DFT results

AlNb2 (Fmmm) by r²SCAN+SOC → theoretical VBM–CBM gap 0.00 eV [observed: AlNb2 (P42/mnm): band gap = 0 eV (a metal, no gap)]
CuIn2Ni (P4/mmm) by DFT-HSE06 → theoretical VBM–CBM gap 0.00 eV
Sn6S3Te2Se (Cm) by DFT-PBEsol → theoretical VBM–CBM gap 0.00 eV
Ti4Cr (I4/m), +3% biaxial strain in the (001) plane by HSE12s → theoretical VBM–CBM gap 0.00 eV